Computed values

According to GGA-PBEsol, AgBi2AsS2 (I-4m2) (at 1 GPa) has a density of states within about 0.2 eV of the Fermi level of 0.302 states/eV per atom.

According to SevenNet-l3i5+D3(BJ) (machine-learned potential), MgGeTeO6 (P312) has a volume of 11.0 Å³ per atom.

According to GGA-PBEsol, V2CuC (R-3m) (remark: without LO-TO splitting) has a highest zone-center phonon of 742 cm⁻¹.

At the r²SCAN level, ZrTiPd (P4/nmm) (-0.8% biaxial strain in the (001) plane) shows a strain normal to the (001) plane of 1.325 %.

According to SCAN, Hf2Ta3WC6 (P-3m1) (remark: doubtful: it includes the strain energy of another functional's geometry) has a formation energy of -0.65 eV per atom.

At the r²SCAN level, LaFe2Si2 (I4/mmm) (remark: doubtful) shows a volume of 16.3 Å³ per atom.

According to LDA, Sc2AgGa (Fm-3m) has a mean Fermi velocity of 2.430 10⁵ m/s.

At the HSE level, ordered CuGa0.5Al0.5S2 (I-4) shows a formation energy of -0.86 eV per atom.

At the HSE level, TaMo3 (Immm) (+3% shear strain between [010] and [001]) (remark: without LO-TO splitting) shows a highest zone-center phonon of 273 cm⁻¹.

According to GW (G0W0 from HSE06), BaZrAs2O8 (C2/m) (on the lattice of BaTiAs2O8) has a calculated smallest direct gap of 7.300 eV.

At the r²SCAN level, WPd3 (I4/mmm) (at 2.5 GPa) shows a calculated band gap of 0.00 eV.

At the LDA level, AlAsO4 (Cmmm) shows a calculated smallest direct gap of 1.701 eV.